| Formula | Symmetry | Functional | Theoretical band gap [eV] |
|---|---|---|---|
| ScAsTe | P4/nmm, tetragonal | DFT-HSE06 | 0.00 |